Task: estimate the r2SCAN+rVV10 result for FeCuC$_2$O$_6$ in R-3 (remark: doubtful: the gap is so narrow that the bands may be crossed or inverted).
Answer: calculated band gap 0.1 eV

Q: What does GW (G₀W₀@PBE) give for SnRbBr$_2$I in P4/mmm?
A: The calculated smallest direct gap is 0.878 eV.

Task: estimate the PBE result for VTi$_2$HfO$_8$ in Cm (ε$_{biax}$ = +1.5% in the (001) plane).
Answer: calculated band gap 0.3 eV

Q: What does SevenNet-0 (machine-learned potential) give for NiCoFe in I4mm ((100) in-plane biaxial strain of +2%, no out-of-plane cell relaxation)?
A: The energy relative to the unstrained cell is 4.745 meV/atom and the mean in-plane stress, positive in tension is 3.608 GPa.

Task: estimate the PBEsol result for rutile SnO$_2$.
Answer: density 6.884 g/cm³, mean distance to the nearest neighbour 2.062 Å, lattice constant a 4.762 Å, lattice constant c 3.206 Å and mean distance from the Sn site to its 6 nearest neighbours 2.065 Å
In experiments on it, the density is 6.95 g/cm³ (cassiterite, single crystal) and a = 4.737, c = 3.185 Å (tetragonal).

Q: What does MEAM (force field) give for CoFe$_2$Mn in C2/m?
A: The lowest optical phonon at the zone centre (negative if imaginary) is 74.77 cm⁻¹.

Q: What does PET-OMat-S (machine-learned potential) give for InYN$_2$ in P-3m1 (pressure: 8 GPa)?
A: The volume is 13 Å³/atom.

Q: What does PBE give for Mn$_3$CdLi$_2$O$_8$ in R-3m?
A: The lattice constant a is 5.795 Å, the lattice constant c is 16.57 Å, the density is 4.334 g/cm³, the mean distance to the nearest neighbour is 1.920 Å, the shortest distance from O to its first shell of neighbours is 1.865 Å and the longest distance from O to its first shell of neighbours is 1.951 Å.

Q: What does GLLB-SC give for ordered WS$_{1.5}$Se$_{0.5}$ in P3m1?
A: The mean electron effective mass is 0.51 m_e.

Q: What does PBE give for ScN in P6$_3$/mmc?
A: The lowest optical phonon at the zone centre (negative if imaginary) is 235.2 cm⁻¹.

Task: estimate the PBE+D3 result for CuPt-ordered In$_{0.5}$Ga$_{0.5}$Sb (ε$_{biax}$ = +2.4% in the (0001) plane) (remark: without LO-TO splitting).
Answer: highest zone-center phonon frequency 201 cm-1

Q: What does PBE+D3(BJ) give for Cd2ZnCl6 in C2/m (-0.8% biaxial strain in the (010) plane) (remark: doubtful)?
A: The hole mass (harmonic mean over directions) is 2.304 m_e.